Computed values

DFT (r2SCAN) predicts that a (100)-oriented surface of Li2Sn5 (space group P4/mbm) (slab thickness = 10.2 Å) has an electronic density of states near the Fermi level (within about 0.2 eV) of 0.469 states/eV per atom.
DFT (r2SCAN) gives a (10-10)-oriented surface of hexagonal close-packed lead (slab thickness = 17.9 Å) (remark: doubtful: this method may have relaxed the cell to another structure than the given one) an electronic density of states near the Fermi level (within about 0.2 eV) of 0.473 states/eV per atom.
optB86b-vdW gives IrPtGeSi (space group Pmc21) an electronic density of states near the Fermi level (within about 0.2 eV) of 0.149 states/eV per atom.
SCC-DFTB (tight binding) gives 4H-silver (space group P6_3/mmc) an electronic density of states near the Fermi level (within about 0.2 eV) of 0.346 states/eV per atom and an average vF of 11.29 10⁵ m/s.
DFT-PBE predicts that a (11-20)-cut slab of Si5C (slab thickness ca. 7 Å, Miller indices {110} referred to the underlying cubic lattice) has an electronic density of states near the Fermi level (within about 0.2 eV) of 0.195 states/eV per atom.
revPBE gives a (001)-oriented surface of body-centered cubic niobium (slab thickness = 21.5 Å) an electronic density of states near the Fermi level (within about 0.2 eV) of 1.341 states/eV per atom.
DFT (r2SCAN) predicts that the (11-20) surface of WC-type NbN (space group P-6m2) (7.3 Å film) has an electronic density of states near the Fermi level (within about 0.2 eV) of 0.494 states/eV per atom.
DFT (r2SCAN) gives a (110)-oriented surface of Co2AgCu (space group P4mm) (slab thickness = 7.6 Å) an electronic density of states near the Fermi level (within about 0.2 eV) of 0.536 states/eV per atom, a spin polarization around the Fermi energy of -42.20 % and a highest spin magnetic moment among all atomic sites of 2.049 μB.
DFT-PBEsol predicts that a (001)-oriented surface of CoB (cobalt monoboride) (space group Pnma) (slab thickness = 5.8 Å) has an electronic density of states near the Fermi level (within about 0.2 eV) of 0.854 states/eV per atom.
DFT (LDA) gives CoNiAl2 (space group P4/mmm) an electronic density of states near the Fermi level (within about 0.2 eV) of 0.596 states/eV per atom.
DFT (r2SCAN) predicts that a (110)-oriented surface of TiTaO4 (space group I4_1md) (slab thickness = 7.1 Å) (remark: doubtful) has an electronic density of states near the Fermi level (within about 0.2 eV) of 0.164 states/eV per atom and a spin polarization around the Fermi energy of 69.96 %.
DFT-PBE predicts that a (010)-oriented surface of Pd4Ni2Si3 (space group Amm2) (slab thickness = 15.9 Å) has an electronic density of states near the Fermi level (within about 0.2 eV) of 0.276 states/eV per atom.
DFT-PBE gives L10 CuNi (space group P4/mmm) (remark: doubtful) an electronic density of states near the Fermi level (within about 0.2 eV) of 1.134 states/eV per atom.
DFT-PBE gives a (100)-oriented surface of PtPdSi2 (space group Pmn2_1) (slab thickness = 3.6 Å) an electronic density of states near the Fermi level (within about 0.2 eV) of 0.630 states/eV per atom.
DFT-PBE predicts that a (11-20)-oriented surface of silver subfluoride (Ag2F) (slab thickness = 7.6 Å) has an electronic density of states near the Fermi level (within about 0.2 eV) of 0.127 states/eV per atom.
DFT-PBEsol predicts that a (111)-oriented surface of Cu3Au-type Ag3Au (slab thickness = 7.0 Å) (remark: doubtful) has an electronic density of states near the Fermi level (within about 0.2 eV) of 0.473 states/eV per atom.
PW91 predicts that the (110) surface of W (space group Im-3m) (9.0 Å film) has an electronic density of states near the Fermi level (within about 0.2 eV) of 0.701 states/eV per atom.
WC gives a (110)-oriented surface of CsCl-type ruthenium monosilicide (slab thickness = 12.5 Å) an electronic density of states near the Fermi level (within about 0.2 eV) of 0.315 states/eV per atom.
DFT (r2SCAN) predicts that a (11-20)-oriented surface of HfTaN2 (space group P-6m2) (slab thickness = 4.5 Å) has an electronic density of states near the Fermi level (within about 0.2 eV) of 0.643 states/eV per atom.
RPBE predicts that a (100)-oriented surface of MoFeAl (space group I4mm) (slab thickness = 5.7 Å) (remark: doubtful) has an electronic density of states near the Fermi level (within about 0.2 eV) of 1.087 states/eV per atom.
DFT-PBEsol gives a (101)-oriented surface of Cu2TlS2 (space group I4/mmm) (slab thickness = 3.6 Å) an electronic density of states near the Fermi level (within about 0.2 eV) of 0.315 states/eV per atom.
PW91 predicts that ordered NiGe0.5Si0.5 (space group P2_1/m) has an electronic density of states near the Fermi level (within about 0.2 eV) of 0.316 states/eV per atom.
DFT-PBEsol gives Ru2Rh (space group Cmcm) an electronic density of states near the Fermi level (within about 0.2 eV) of 0.826 states/eV per atom.
DFT-PBE predicts that ordered PdGe0.5Si0.5 (space group P2_1) has an electronic density of states near the Fermi level (within about 0.2 eV) of 0.297 states/eV per atom.